{"formula": "B2NP", "sg": "P-3m1, no. 164", "xc": "rVV10", "density of states within about 0.2 eV of the Fermi energy [states/eV per atom]": 0.098}
{"formula": "LaTe3", "case": "atomically thin sheet", "xc": "GGA-PBE", "remark": "doubtful", "density of states within about 0.2 eV of the Fermi energy [states/eV per atom]": 0.236}